Computed values

According to transition-state theory on r²SCAN+rVV10, the reaction O-H* + SiH(NMe2)3 → O-SiH(NMe2)2* + HNMe2 (SiH(NMe2)3 = tris(dimethylamino)silane) on methylated amorphous SiO2 (a model of SiOCH), with 2.8 Si-CH3 and 1.4 OH per nm² (1.45 nm² cell, gas at 10 Pa) (remark: this method missed its lab check on sticking probabilities; a higher saddle may lie on the way; one patch of a glass that a learned potential made; the slab may have a lower form) has a log10(net TOF / s⁻¹) at 150 °C, without competing reactions of -0.5, a log10(net TOF / s⁻¹) at 250 °C, without competing reactions of -1.0, a log10(net TOF / s⁻¹) at 350 °C, without competing reactions of -1.3 and a log10(net TOF / s⁻¹) at 450 °C, without competing reactions of -1.6.
According to transition-state theory on optB88-vdW//r²SCAN+rVV10, the reaction O-H* + PH2(tBu) → O-PH(tBu)* + H2 (PH2(tBu) = (tert-butyl)phosphine) on amorphous Al2O3 film surface with an areal OH density of 7.2/nm² (cell footprint 1.11 nm², gas pressure set to 10 Pa) (remark: r2SCAN+rVV10 missed its lab check on sticking probabilities; a lower path may exist; one patch of a glass that a learned potential made; the slab has a lower form; with estimated vibrations) has a log10(net TOF / s⁻¹) at 150 °C, without competing reactions of -18.6, a log10(net TOF / s⁻¹) at 250 °C, without competing reactions of -15.3, a log10(net TOF / s⁻¹) at 350 °C, without competing reactions of -13.0 and a log10(net TOF / s⁻¹) at 450 °C, without competing reactions of -11.4.
At the transition-state theory on optB88-vdW//r²SCAN+rVV10 level, the reaction HfCl4 → HfCl3* + Cl* at a full inhibitor layer of acetylacetone (enol) (bound by Hacac → C5H7O2* + ½ H2; 3.4 per nm²) on clean (100) surface of TiN (cell footprint 1.78 nm², gas pressure set to 10 Pa) (remark: not checked against measurements; from a constrained structure, not a true saddle; the product can fall back, so it assumes a further step that takes 1 s; with estimated vibrations) shows a log10(net TOF / s⁻¹) at 150 °C, without competing reactions of -15.5, a log10(net TOF / s⁻¹) at 250 °C, without competing reactions of -15.1 and a log10(net TOF / s⁻¹) at 350 °C, without competing reactions of -14.7.
According to transition-state theory on rev-vdW-DF2//r²SCAN+rVV10, the reaction O-[C3H9Si]* + Hf(OtBu)4 → O-Hf(OtBu)3* + [C3H9Si]OtBu (Hf(OtBu)4 = tetrakis(tert-butoxo)hafnium) at a full inhibitor layer of (dimethylamino)trimethylsilane (bound by SiMe3(NMe2) + H* → SiC3H9* + C2H7N; 2.5 per nm²), less one molecule per cell, on amorphous HfO2 film surface with an areal OH density of 6.7/nm² (cell footprint 1.19 nm², gas pressure set to 10 Pa) (remark: not checked against measurements; an unconfirmed saddle; crowded by its periodic images; one patch of a glass that a learned potential made; the separated products may be too high; with estimated vibrations) has a log10(net TOF / s⁻¹) at 150 °C, without competing reactions of -20.1, a log10(net TOF / s⁻¹) at 250 °C, without competing reactions of -17.8 and a log10(net TOF / s⁻¹) at 350 °C, without competing reactions of -16.3.
At the transition-state theory on r²SCAN+rVV10 level, the reaction [C5H7O2]* + Mo(PhEt)2 → [C5H7O2]Mo(PhEt)* + PhEt (Mo(PhEt)2 = bis(ethylbenzene)molybdenum) at a full inhibitor layer of acetylacetone (enol) (bound by Hacac + NH2* → C5H7O2* + NH3; 3.4 per nm²) on amorphous Si3N4 with 4.3 NH2 and 4.3 NH per nm² (1.16 nm² cell, gas at 10 Pa) (remark: not checked against measurements; from a constrained structure, not a true saddle; its edge-sharing tetrahedra may be unusually reactive; one patch of a glass that a learned potential made; the products lie above the transition state; the slab has a lower form; with estimated vibrations) shows a log10(net TOF / s⁻¹) at 150 °C, without competing reactions of -16.3, a log10(net TOF / s⁻¹) at 250 °C, without competing reactions of -13.8 and a log10(net TOF / s⁻¹) at 350 °C, without competing reactions of -12.0.
At the transition-state theory on rev-vdW-DF2//r²SCAN+rVV10 level, the reaction Ru(dmbd)(CO)3 → Ru(dmbd)(CO)2* + CO* (Ru(dmbd)(CO)3 = tricarbonyl(2,3-dimethylbutadiene)ruthenium) at a full inhibitor layer of bis(dimethylamino)dimethylsilane (bound by SiMe2(NMe2)2 → SiC6H17N2* + ½ H2; 1.9 per nm²) on clean Ru(0001) (cell footprint 1.57 nm², gas pressure set to 10 Pa) (remark: not checked against measurements; from a constrained structure, not a true saddle; the inhibitors move aside, over an unknown barrier; the top may be a constrained point on the way into the layer; with estimated vibrations) shows a log10(net TOF / s⁻¹) at 150 °C, without competing reactions of -15.6, a log10(net TOF / s⁻¹) at 250 °C, without competing reactions of -13.1 and a log10(net TOF / s⁻¹) at 350 °C, without competing reactions of -11.4.
At the transition-state theory on r²SCAN+rVV10 level, the reaction Ru(tmm)(CO)3 → Ru(tmm)(CO)2* + CO (Ru(tmm)(CO)3 = tricarbonyl(trimethylenemethane)ruthenium) at a full inhibitor layer of butylphosphonic acid (bound by BuPO3H2 + OH* → PC4H10O3* + H2O; 3.4 per nm²) on amorphous TiO2 film surface with an areal OH density of 4.1/nm² (cell footprint 1.46 nm², gas pressure set to 10 Pa) (remark: not checked against measurements; one patch of a glass that a learned potential made; with estimated vibrations) shows a log10(net TOF / s⁻¹) at 150 °C, without competing reactions of -22.8, a log10(net TOF / s⁻¹) at 250 °C, without competing reactions of -18.6 and a log10(net TOF / s⁻¹) at 350 °C, without competing reactions of -15.8.
At the transition-state theory on optB88-vdW//r²SCAN+rVV10 level, the reaction HfCl4 → HfCl3* + Cl* at a full inhibitor layer of 1-octanethiol (bound by OctSH → C8H17S* + ½ H2; 6.1 per nm²) on clean Cu(111) (cell footprint 1.48 nm², gas pressure set to 10 Pa) (remark: not checked against measurements; from a constrained structure, not a true saddle; the final products' energy is unknown; the inhibitors move aside, over an unknown barrier; with estimated vibrations) shows a log10(net TOF / s⁻¹) at 150 °C, without competing reactions of -39.9, a log10(net TOF / s⁻¹) at 250 °C, without competing reactions of -32.3 and a log10(net TOF / s⁻¹) at 350 °C, without competing reactions of -27.1.